{"compound": "Er₄Ir₂Po₂Y₃", "space_group": "Imm2", "system": "element: F", "method": "r²SCAN", "size of the change of volume for each F atom added [Å³]": 5.1}
{"compound": "CaEr₆Po₂Rh₂", "space_group": "Imm2", "system": "element: F", "method": "r²SCAN", "size of the change of volume for each F atom added [Å³]": 2.5}
{"compound": "Er7Au2Po2", "space_group": "Imm2", "system": "element: F", "method": "r²SCAN", "size of the change of volume for each F atom added [Å³]": 7.2}
{"compound": "SbYZr", "space_group": "I4/mmm", "system": "element: F", "method": "r²SCAN+rVV10", "size of the change of volume for each F atom added [Å³]": 5.7}